Computed values

1. Ba3Sc2ZrS5O4 (space group #1): MACE-MPA-0 (machine-learned potential) (remark: doubtful: the cell and its end members may not have kept one structure) enthalpy of mixing ΔH_mix from the P-3m1 end members Ba3Sc2ZrO9 and Ba3Sc2ZrS9 -128.1 meV/atom